Mn5V2O8(OH)4 (C2/m): theory against experiment

Néel temperature: calculated: r²SCAN+U 43 K | lab: 57 K (reppiaite, canted antiferromagnetic order)
Density: calculated: r²SCAN+U 3.89 g/cm³ | lab: 3.846 g/cm³ (reppiaite, single crystal, calculated from X-ray cell)